DFT results

At the vdW-DF2 level, the N adatom on Ru(0001) with 1 ML of fcc-site H (coverage 0.99 per nm², reacted: NH (with H from the surface, on Ru)) (remark: not checked against measurements; other products may be lower) shows an E_ads for reactive adsorption from the gas phase (negative if exothermic) of -5.31 eV.
According to PBEsol ΔSCF on r²SCAN+rVV10 geometries, a C atom (in C2H5O; bonded to 2 H, O and C) of reacted Si(OEt)4 (split into C6H15O3Si (on O and Zn) and C2H5O (on Zn)) on bare amorphous InGaZnO4 (coverage 0.86 per nm²) (remark: not checked against measurements; one small patch, and a learned potential made the glass; other products may be lower) has a core-level C 1s binding-energy shift (relative to C bonded to 2 H, O and C in gaseous Si(OEt)4) of -0.21 eV.
According to PBE0-D3(BJ)//ωB97X-D3(BJ), gaseous RuH2Cl⁺ (quintet, rearranged, cation of: chlorodihydridoruthenium) (remark: the singlet is spin-contaminated, so the true gap may differ much; a ground state's spin is unsure) has a quintet-to-singlet electronic energy change of 0.55 eV.
At the RPBE level, F at the coincidence interface of Rh(111) with cubic (3C) SiC(111) terminated by Si (one impurity atom per 0.75 nm², near-coincidence match of 4:3 surface cells, in-plane rotation 30°, misfit accommodated by straining SiC 0.7% and 0.7%) (remark: the same calculation in r2SCAN missed its lab check; an idealized interface, with no sites tried inside the SiC; the conductor would break within itself first; includes a transfer of charge that parted faces wouldn't have) shows a Rice-Wang embrittlement energy per solute atom, signed negative for embrittlers and positive for cohesion enhancers, solute ending up on the SiC fracture surface of -4.35 eV.
At the DFT-r2SCAN level, hydrogen interstitial defect in amorphous In-Ga-Zn oxide of metal composition In:Ga:Zn = 2:2:1 (q = +1, hydroxyl, d(O–Zn) = 2.02 Å, d(O–Ga) = 2.03 Å, d(O–In) = 2.30 Å, d(H···O) = 2.12 Å to the next O) (remark: a learned potential made the glass; this method's wavenumbers just missed their lab check) shows a harmonic O–H stretch wavenumber of 3623 cm^-1, a d_O-H of 0.971 Å and a Bader charge of H of 0.58 e.
According to ωB97M-V//r²SCAN+rVV10 with a CCSD(T) cluster correction, the reaction N-H* + AlMe2Cl → N-AlMeCl* + CH4 (first ligand exchange) on β-Si3N4(0001) with 6.0 NH2 and 6.0 NH per nm² (1.50 nm² cell) (remark: r2SCAN+rVV10 missed its lab check on barriers) has an activation barrier relative to the adsorbed state of 1.57 eV, an apparent barrier referenced to separated reactants of -0.21 eV and an Ea,rev (from adsorbed products) of 1.38 eV.
At the B3LYP-D4/C-PCM level, the first intermediate in the aqueous cleavage of the Si-N bond of SiF3-NHSiH3 (a cluster model of silicon nitride) by H2PO4⁻ (3 further explicit waters, etchant at 1 mol/L, associative path; at this point: adduct) shows an interatomic distance r(Si-N) for the bond to the departing group of 1.714 Å, a Si–O distance to the incoming group of 1.695 Å and a ∠(new ligand–central atom–leaving group) of 122 deg.
According to one-shot HSE06 on r²SCAN+rVV10 orbitals and geometries, an unsupported (1̄11) nanosheet comprising 10 cationic layers of m-Hf₀.₅Zr₀.₅O₂ (P21/c) (Hf/Zr/Hf/Zr plane sequence, bare faces) (remark: not checked against measurements; the k-mesh can miss a band edge) has an ionisation energy on the higher-vacuum-level side of 7.59 eV, an ionisation potential referenced to the lower of the two faces' vacuum levels of 7.54 eV, an electron affinity of the surface with the higher vacuum level of 2.51 eV, an electron affinity relative to the lower of the film's two vacuum levels of 2.46 eV and a calculated E_gap (counting any surface states) of 5.1 eV.
At the optB88-vdW//rev-vdW-DF2 level, layer of Br adatoms on the Si-terminated (110) surface of Mo₃Si (1.35 nm² of surface per periodic cell) (remark: not checked against measurements) shows an average formation energy per adsorbate at a coverage of 0.7 nm⁻², relative to gas-phase Br₂ of -1.71 eV, an average formation energy per adsorbate at a coverage of 3.0 nm⁻², relative to gas-phase Br₂ of -1.73 eV, an average formation energy per adsorbate at a coverage of 4.4 nm⁻², relative to gas-phase Br₂ of -1.74 eV, an average formation energy per adsorbate at a coverage of 5.9 nm⁻², relative to gas-phase Br₂ of -1.76 eV, an average formation energy per adsorbate at a coverage of 7.4 nm⁻², relative to gas-phase Br₂ of -1.66 eV and an average formation energy per adsorbate at a coverage of 8.9 nm⁻², relative to gas-phase Br₂ of -1.50 eV.
At the PBEsol ΔSCF on r²SCAN+rVV10 geometries level, a Si atom (in H3O3Si; bonded to 2 H and O, and to O of the surface) of the adsorbed product of the step O-SiH3* + O3 → O-SiH2(OOOH)* (earlier: SiH3(NiPr2) binds at O-H and loses NiPr2 as HNiPr2) on α-cristobalite SiO2(101) with 4.9 single silanols per nm² (coverage 0.61 per nm²) (remark: its lab check passed, but had no case like this; the product may have lower forms) shows a Si 2p3/2 BE (vs. E_vac of the adsorbate-free surface, one-point calibration to experiment) of 107.66 eV and a Si 2p3/2 relative binding energy (substrate line set to zero) of -0.74 eV.
At the transition-state theory on ωB97M-V//r²SCAN+rVV10 level, the reaction Ru(tmm)(CO)3 → Ru(tmm)(CO)2* + CO (Ru(tmm)(CO)3 = tricarbonyl(trimethylenemethane)ruthenium) at a full inhibitor layer of bis(dimethylamino)dimethylsilane (bound by SiMe2(NMe2)2 + H* → SiC4H12N* + C2H7N; 1.8 per nm²), less one molecule per cell, on amorphous Al₂O₃ surface bearing 7.2 OH groups per nm² (1.11 nm² surface unit cell, gas-phase pressure of 10 Pa) (remark: not checked against measurements; an unconfirmed saddle; one patch of a glass that a learned potential made; the slab has a lower form; with estimated vibrations) shows a log10 of the net rate per site in s⁻¹ at 150 °C, ignoring competing reactions of -10.7, a log10 of the net rate per site in s⁻¹ at 250 °C, ignoring competing reactions of -8.7 and a log10 of the net rate per site in s⁻¹ at 350 °C, ignoring competing reactions of -7.3.
According to r²SCAN+rVV10, antipolar orthorhombic (Pbca) ZrO₂ doped with 3.12 cat.% Sr, charge-compensated by oxygen vacancies on 1.56% of the O sites (epitaxial constraint: polar phase (111), biaxial strain 0%, orientation of lowest energy for this phase, 1 SQS, Zr₃₁SrO₆₃) has a mean qB(Sr) of 1.60 e, a mean qB(Zr) of 2.69 e and a mean qB(O) of -1.35 e.
At the DFT-r2SCAN level, titanium at the Σ3 (112)[11̄0] symmetric tilt grain boundary in fcc rhodium (Rh-site substitution, d = 1.4 Å from the GB plane, GB area per solute 0.71 nm²) (remark: this method missed its lab check) shows an energy of the segregated solute minus that of the solute on a substitutional site in bulk Rh of 0.09 eV.
According to rev-vdW-DF2//r²SCAN+rVV10, the reaction MoO2Cl2 → MoO2Cl* + Cl* at a full inhibitor layer of acetic acid (bound by AcOH → C2H3O* + O* + ½ H2; 3.9 per nm²) on bare Mo(110) (1.54 nm² cell) (remark: not checked against measurements) has a reaction energy from the separated reactants to the adsorbed products of -1.00 eV.
According to HISS, substitutional nitrogen on the oxygen site (N_O) in monoclinic HfO₂ (O sublattice position coordinated by 3 Hf atoms, mean separation 2.08 Å, total spin magnetization 0 μB (charge state +3), 1 μB (charge state +2), metastable state of the +2 defect) (remark: one charge is never the lowest (negative U); a lower electronic state was found; the host also self-traps holes; such values missed their lab check) has a vertical photoionization energy for hole emission from charge state +3 of 6.25 eV.
According to RPBE//rev-vdW-DF2, the reaction Ti(CH3CH(CH3)OH)(CH3CH(CH3)O)3N* → Ti(CH3CH(CH3)O)3N* + CH3CH(CH3)OH* on N/Ti-terminated TiN(100) (remark: this method puts whole depositions too far uphill) has a ΔrE for separately adsorbed species of -0.15 eV.
According to r²SCAN+rVV10, a surface N atom (bonded to 2 H and Al, and to Si of the adsorbate; 0.1 Å above the adsorbate-free surface's top heavy atom) beside the adsorbed product of the step N-H* + SiH2Cl2 → N-SiH2Cl* + HCl on (101̄0) surface of AlN with one NH₂ group bound to each outermost aluminum atom and one hydrogen atom to each outermost nitrogen atom (1.08 nm⁻² coverage) (remark: the product may have lower forms) has a N–H bond length of 1.02 Å, a N–Al bond length of 1.93 Å and an interatomic distance of the N-Si bond (substrate to adsorbate) of 2.00 Å.
At the r²SCAN+rVV10 level, the 4-formula-unit perovskite SrTiO₃ cell containing 1 In in place of Ti and 1 H on interstitial sites (most stable configuration found, fully relaxed, P1 symmetry, pseudocubic a ≤ b ≤ c) (remark: not checked against measurements; the cell is polar, so this may be a frozen ferroelectric's response; omits the quantum motion that keeps real SrTiO3 non-polar; includes local shifts around the defects) shows an ionic polarisation (point-charge model, formal valences) of 13.5 μC/cm2.
According to rev-vdW-DF2//r²SCAN+rVV10, the reaction HfCp(NMe2)3 → C11H22HfN3* + H* (by C-H scission; HfCp(NMe2)3 = (cyclopentadienyl)tris(dimethylamido)hafnium) at a full inhibitor layer of pyrrole (bound by pyrrole → C4H4N* + ½ H2; 4.7 per nm²) on pristine W(110) (cell footprint 1.48 nm²) (remark: not checked against measurements) has a transition-state energy referenced to the reactants at infinite separation of 0.98 eV, an activation energy from the adsorbed state of 1.91 eV and a transition-state energy difference between the inhibited and uninhibited surfaces (inhibited − uninhibited, each at its best site) of 3.65 eV.
According to PBEsol + Boltzmann transport with a constant relaxation time, C40 Sn₂Hf (cell and coordinates from the r²SCAN meta-GGA) (remark: the same calculation in r2SCAN missed its lab check on Hall coefficients for a constant mean free path; the mean Hall coefficient's sign depends on the scattering that is assumed) has an ordinary low-field Hall coefficient RH for B ∥ a at 295 K (negative for electrons) of -1.74 ×10⁻¹⁰ m³/C, an ordinary Hall coefficient R0 in the low-field limit (T = 295 K, H ∥ c, negative for electrons) of -0.910 ×10⁻¹⁰ m³/C and a directionally averaged low-field Hall coefficient R0 at T = 295 K of -1.46 ×10⁻¹⁰ m³/C.
At the rev-vdW-DF2 with spin-orbit coupling level, a parallel bilayer of InSe in AbbA BccB stacking (sites lettered from the bottom, anions in capitals, doped by two symmetric gates, carriers at 300 K, atoms held fixed, steps are vacuum above minus below, each extrapolated to the plane midway between the outermost atoms) (remark: the same calculation in r2SCAN+rVV10 missed its lab check) shows an electrostatic potential jump at a sheet electron density of 3×10¹³ cm⁻² of -18.0 mV.
According to HSE06 on r²SCAN geometries, a Zn atom (bonded to 4 O; 3.04 Å from the defect) at an O vacancy holding one H (charge -1; as H on metal; the missing O was bonded to 3 Ga; nearest metals Ga at 1.4 Å, Zn at 2.0 Å, Ga at 2.3 Å, Zn at 3.0 Å and Ga at 3.2 Å) in amorphous In-Ga-Zn oxide (In:Ga:Zn = 1:2:1) (remark: such values missed their lab check; a learned potential made the glass; metals trap two of the electrons, and in HSE06 such forms are almost never as stable as charge +1) has a ⁶⁷Zn quadrupole coupling constant (C_Q) of -20.6 MHz.
According to r²SCAN+rVV10, H2 adsorbed on bare NiAl(110) slab (cell footprint 0.92 nm²) (remark: not checked against measurements) has a molecular ΔE_ads (negative for binding) of -0.08 eV.
According to optB88-vdW//rev-vdW-DF2, CHNH₂* → NH₂* + CH* on Ir(111) (remark: the same calculation in rev-vdW-DF2 missed its lab check) has an intrinsic activation energy of the surface step, from the adsorbed reactant of 1.05 eV.
According to r²SCAN+rVV10, polar Pca2₁ orthorhombic Hf₀.₅Zr₀.₅O₂ ((001) film, -1% biaxial strain, Hf₁₆Zr₁₆O₆₄ SQS cell, homogeneous polarization switching via Pbcm with O crossing the cation planes) has an anion switching displacement relative to the cations (mean) of 0.683 Å and an average effective charge carried by an anion during switching of -2.00 e.
According to ωB97M-V//ωB97X-D3(BJ), gaseous Ta(NMe2)⁻ (quartet, anion of: (dimethylamido)tantalum) (remark: the doublet is spin-contaminated, so the true gap may differ much) has a doublet–quartet electronic energy gap (ED − EQ) of 0.58 eV.
At the RPBE + Boltzmann transport level, D022 Ga₃Hf (remark: the same calculation in r2SCAN missed its lab check) shows an a-axis phonon-limited resistivity at 295 K of 12.3 μΩ cm, a ρc(295 K), phonon-limited of 13.9 μΩ cm and a phonon-limited electrical resistivity at 295 K, averaged over directions of 12.8 μΩ cm.
At the DFT-r2SCAN level, a nitrogen–phosphorus defect pair (N_C–P_Si) in 4H-SiC (energetically preferred configuration in each charge state) (remark: the pair may not be bound; not checked against measurements) shows a lowest principal value of the defect elastic dipole, q = +2, Fermi energy at the valence-band maximum (expansion positive) of -12.5 eV, a middle principal elastic dipole moment at charge +2, Fermi level at VBM (sign convention: positive expands the crystal) of -3.2 eV and a maximum eigenvalue of the elastic dipole tensor Pij for q = +2 and EF = E_VBM (positive = expansive) of -3.2 eV.
According to CCSD(T)//ωB97X-D3(BJ), the gas-phase dissociative electron attachment e⁻ + Si(NMe2)2 → Si(NMe2)⁻ + NMe2 (remark: not checked against measurements; a ground state's spin is unsure) has a reaction threshold energy from thermochemistry at 0 K of 3.45 eV.
According to ωB97M-V/SMD//B3LYP-D4, the aqueous cleavage of the Si-Si bond of Si(SiH3)(PH2)(OH)-SiH3 (a cluster model of silicon with phosphorus) by HF2⁻ (3 further explicit waters, etchant at 1 mol/L, an alternative to the lowest path found, associative path) (remark: this method missed its lab check) has a ΔG‡ at 25 °C (maximum rise in G from the reactants or any prior minimum) of 72.9 kJ/mol.
According to DFT-r2SCAN, B2 RhY in Pm3̄m, no. 221 (cell and coordinates from the r²SCAN meta-GGA) has a vF (Fermi-surface average) of 6.36 ×10⁵ m/s.
At the HSE06 on r²SCAN geometries level, a Ga atom (bonded to 5 O; 2.96 Å from the defect) at an O vacancy (charge 0; the missing O was bonded to 2 In and 1 Ga; nearest metals Ga at 1.6 Å, In at 2.0 Å, In at 2.2 Å, Ga at 3.0 Å and In at 3.5 Å) in indium gallium oxide (amorphous, 3 In per 1 Ga) (remark: such values missed their lab check; a learned potential made the glass) shows a ⁷¹Ga QCC (C_Q) of 12.2 MHz.